First-principles data

* trigonal Be₂MgN₂ (P3̄m1, No. 164), (101̄2)-oriented surface, a half-occupied layer of Mg termination above Be: DFT-r2SCAN surface energy γ 1.93 J/m2
* rhombohedral BiTlS₂ (R3̄m, No. 166), Tl interstitial: r2SCAN+rVV10 with HSE06 band edges (+1/0) thermodynamic transition level above the valence band edge 0.83 eV, (+1/0) thermodynamic transition level below the conduction band edge 0.00 eV
* Sr2ZnO3 (Pnma), Zn vacancy, in the growth that favours it most: r2SCAN with HSE06 band edges (remark: further charges may be stable) midgap formation energy 0.58 eV
* tetragonal La₂Te (I4/mmm, No. 139), (103)-oriented surface, a half-occupied layer of La termination above Te: r2SCAN+rVV10 surface energy γ 0.99 J/m2
* orthorhombic Pd₅LaSi₂ (Immm, No. 71), (011)-oriented surface, a half-occupied layer of La termination above Pd: DFT-r2SCAN surface energy γ 1.67 J/m2
* tetragonal GaAgS₂, antisite Ga on the S sublattice, in the growth that favours it most: r2SCAN with HSE06 band edges (remark: further charges may be stable) midgap formation energy 2.57 eV
* NaCuZrS3 (Cmcm), Zr on Cu's site, in the growth that favours it most: r2SCAN with HSE06 band edges defect formation energy at the valence band maximum (q = +3) -0.17 eV, defect formation energy at the valence band maximum (q = +1) 1.96 eV
* bixbyite Sc₂O₃, Mg–vacancy pair moving on the Sc sublattice, net charge -4: DFT-r2SCAN (remark: The guest and the vacancy have formal charges of one sign, so they may repel, and be kept together only by the definition; this method missed its lab check) activation energy for 3D migration 2.37 eV
* rhombohedral AgBS₂ (R3c, No. 161), antisite S on the B sublattice: r2SCAN with HSE06 band edges number of unpaired spins in charge state +1 0.00, number of unpaired spins in charge state 0 1, number of unpaired spins in charge state -1 0.00
* tetragonal ordered Ga₀.₇₅Al₀.₂₅P (I4̄2m, No. 121), Al-site vacancy, in the growth that favours it most: r2SCAN with HSE06 band edges (remark: further charges may be stable) midgap formation energy 3.19 eV
* orthorhombic Fe₂Zr₃Si₃ (Cmcm, No. 63), (021)-oriented surface, ZrFe termination above Si: DFT-r2SCAN change in distance of the outermost Zr atoms from the slab midplane on relaxation -0.16 Å, change in distance of the outermost Fe atoms from the slab midplane on relaxation -0.08 Å
* wurtzite BeO (P6₃mc, No. 186), F incorporated on the O sublattice neighboring an O-site vacancy: DFT-HSE06 M_tot (q = +3) 0 μB, M_tot (q = +1) 0 μB, M_tot (q = 0) 1 μB, M_tot (q = -1) 0 μB
* orthorhombic InAsSe₃ (Cmc2₁, No. 36), antisite Se on the In sublattice: DFT-HSE06 (remark: further charges may be stable) (+1/-1) thermodynamic transition level above the valence band edge 0.64 eV, (+1/-1) thermodynamic transition level below the conduction band edge 0.58 eV
* CoAs2O6 (P-31m), (10-11) surface, ending in O over O and As, from the bulk band edges: r2SCAN+U conduction band minimum below the vacuum level 4.88 eV
* monoclinic HfO₂, Si incorporated on the Hf sublattice neighboring a Li interstitial defect: DFT-HSE06 (+1/-1) thermodynamic transition level above the valence band edge 4.56 eV, (+1/-1) thermodynamic transition level below the conduction band edge 1.13 eV
* triclinic TaBiO₄ (P1̄, No. 2), (011̄)-oriented surface, O termination above O and TaO: DFT-r2SCAN filled surface-state position with respect to the VB maximum 0.15 eV, average surface stress (f_xx + f_yy)/2 (positive in tension) -0.5 N/m